Simulation summary

RhCo3N (space group Pm-3m) by DFT (LDA) (remark: doubtful: it includes the strain energy of another functional's geometry) => enthalpy of formation 0.0 eV atom⁻¹